First-principles data

Compound & Symmetry & System & Method & Result \\
\hline
TiRu8Si7 & Pm-3m & - & revTPSS & volume 13 Å³ per atom \\
MgIn$_{3}$SiAs$_{4}$P & C222, orthorhombic & point defect $\mathrm{Va_{Mg}}^{0}$ & r2SCAN & change of the net moment by a vacancy 0.00 μB \\
TiSiAs (001) surface & P4/nmm, tetragonal & slab: large & the study of adsorption in BEEF-vdW (on RPBE's structures) & spread of the adsorption energy of Cl over BEEF-vdW's ensemble 0.14 eV \\
Li$_{4}$Ca$_{3}$Si$_{2}$N$_{6}$ & C2/c, monoclinic & - & r2SCAN+U ΔSCF, scaled to measurement & estimated energy of Ce³⁺'s lowest 4f-5d absorption 1.58 eV \\